Computed values

Task: estimate the r²SCAN+SOC result for the (11-20) face of HfTaNb2C4 [R3m] (7.9 Å slab).
Answer: D(E) averaged from about 0.2 eV below to about 0.2 eV above EF 0.323 states/eV per atom